{"formula": "gas-phase reaction IrCl(PF3)2 → Ir(PF3)2 + Cl", "xc": "PBE0-D3(BJ)", "Ir-Cl bond distance to the departing ligand in the reactant complex [Å]": 2.208, "total Wiberg-Mayer bond order to the leaving ligand": 0.59, "k_rel (relaxed force constant) of the bond undergoing dissociation [N/m]": 278, "Bader charge of the leaving ligand in the reactant [e]": -0.49, "unrelaxed electronic dissociation energy [kJ/mol]": 501}
{"formula": "the reaction SiH2F2* → SiHF2* + H* on Rh(111)", "xc": "harmonic transition-state theory on RPBE//rev-vdW-DF2", "remark": "it probably has a faster way to split; no saddle was found on the path; a reactant or product has no intact minimum", "base-10 logarithm of the per-site reverse rate constant in s⁻¹ at 300 °C and unit coverages": 5.0}